First-principles data

[HSE06 hybrid DFT] Zn-Mo co-doped wurtzite AlN with 37.5% Zn and 12.5% Mo on the cation sites, stress-free, one quasi-random Al24Zn18Mo6N48 cell, single domain (remark: the same calculation in r2SCAN+rVV10 missed its lab check; the gap is narrow, which makes responses unsure; only r2SCAN+rVV10 found the lowest electronic state; an electronic state is unsure): piezo coefficient d33 = 11.5 pm/V, piezo coefficient d31 = -2.9 pm/V, piezo coefficient d15 = -2.1 pm/V, substrate-clamped piezoelectric response d33,f along c = 9.11 pm/V
[PBE0-D3(BJ)//ωB97X-D3(BJ)] gaseous TiCp(NH2)⁻, doublet, anion of: amido(cyclopentadienyl)titanium (remark: a ground state's spin is unsure; more diffuse functions might bind the anion more; the ion is at best metastable): ΔE_elec (quartet − doublet) = -0.12 eV